First-principles data

With r2SCAN, we obtain for vacancy-mediated calcium diffusion on the boron sublattice in cubic boron nitride (path: the lowest for long-range travel, charge -4) (remark: not checked against measurements) a lowest principal component of the activation elastic dipole tensor, transition state minus the orientation average of the ground state (positive if the crystal expands) of -25.6 eV, an intermediate principal value of the saddle-point elastic dipole tensor relative to the orientation-averaged ground state (positive = expansive) of 1.5 eV and a ΔP_max, largest principal elastic dipole of the transition state after subtracting the orientation-averaged ground-state dipole (positive for dilatation of the crystal) of 25.9 eV.
With HSE06, we obtain for interstitial copper diffusion in argutite (germania) (path: the lowest for long-range travel along one line, charge +1) (remark: a rival form or path lies close; not checked against measurements) a lowest principal component of the activation elastic dipole tensor, transition state minus the orientation average of the ground state (positive if the crystal expands) of -2.4 eV, an intermediate principal value of the saddle-point elastic dipole tensor relative to the orientation-averaged ground state (positive = expansive) of 0.4 eV and a ΔP_max, largest principal elastic dipole of the transition state after subtracting the orientation-averaged ground-state dipole (positive for dilatation of the crystal) of 6.6 eV.
With PBEsol, we obtain for vacancy-mediated aluminum diffusion on the silver sublattice in silver (path: the lowest for long-range travel) (remark: a rival form or path lies close; this method missed its lab check) a lowest principal component of the activation elastic dipole tensor, transition state minus the orientation average of the ground state (positive if the crystal expands) of -0.3 eV, an intermediate principal value of the saddle-point elastic dipole tensor relative to the orientation-averaged ground state (positive = expansive) of 0.4 eV and a ΔP_max, largest principal elastic dipole of the transition state after subtracting the orientation-averaged ground-state dipole (positive for dilatation of the crystal) of 5.1 eV.
Calculations on vacancy-mediated silicon diffusion on the zinc sublattice in cubic zinc sulphide (path: the lowest for long-range travel, charge 0) with HSE06 (remark: not checked against measurements) yield a lowest principal component of the activation elastic dipole tensor, transition state minus the orientation average of the ground state (positive if the crystal expands) of -8.3 eV, an intermediate principal value of the saddle-point elastic dipole tensor relative to the orientation-averaged ground state (positive = expansive) of -5.9 eV and a ΔP_max, largest principal elastic dipole of the transition state after subtracting the orientation-averaged ground-state dipole (positive for dilatation of the crystal) of 1.4 eV.
Calculations on Mn migration by the interstitial mechanism in θ-Al2O3 (space group C2/m) (path: the lowest for long-range travel along one line, charge +2) with HSE06 (remark: the supercell may bias an open shell's anisotropy; not checked against measurements) yield a lowest principal component of the activation elastic dipole tensor, transition state minus the orientation average of the ground state (positive if the crystal expands) of -6.1 eV, an intermediate principal value of the saddle-point elastic dipole tensor relative to the orientation-averaged ground state (positive = expansive) of 1.8 eV and a ΔP_max, largest principal elastic dipole of the transition state after subtracting the orientation-averaged ground-state dipole (positive for dilatation of the crystal) of 7.5 eV.
Calculations on interstitial molybdenum diffusion in zircon-type hafnium silicate (path: the lowest for long-range travel along one line, charge +2) with HSE06 (remark: the supercell may bias an open shell's anisotropy; not checked against measurements) yield a lowest principal component of the activation elastic dipole tensor, transition state minus the orientation average of the ground state (positive if the crystal expands) of -3.8 eV, an intermediate principal value of the saddle-point elastic dipole tensor relative to the orientation-averaged ground state (positive = expansive) of 3.7 eV and a ΔP_max, largest principal elastic dipole of the transition state after subtracting the orientation-averaged ground-state dipole (positive for dilatation of the crystal) of 10.1 eV.
Calculations on interstitial gold diffusion in indium phosphide (path: the lowest for long-range travel, charge +1) with r2SCAN (remark: a rival form or path lies close; this method missed its lab check) yield a lowest principal component of the activation elastic dipole tensor, transition state minus the orientation average of the ground state (positive if the crystal expands) of -2.6 eV, an intermediate principal value of the saddle-point elastic dipole tensor relative to the orientation-averaged ground state (positive = expansive) of -1.2 eV and a ΔP_max, largest principal elastic dipole of the transition state after subtracting the orientation-averaged ground-state dipole (positive for dilatation of the crystal) of 1.4 eV.
With HSE06, we obtain for interstitial nitrogen diffusion in cubic scandia (space group Ia-3) (path: the lowest for long-range travel, charge +3) (remark: a rival form or path lies close; not checked against measurements) a lowest principal component of the activation elastic dipole tensor, transition state minus the orientation average of the ground state (positive if the crystal expands) of -8.0 eV, an intermediate principal value of the saddle-point elastic dipole tensor relative to the orientation-averaged ground state (positive = expansive) of -3.9 eV and a ΔP_max, largest principal elastic dipole of the transition state after subtracting the orientation-averaged ground-state dipole (positive for dilatation of the crystal) of 2.7 eV.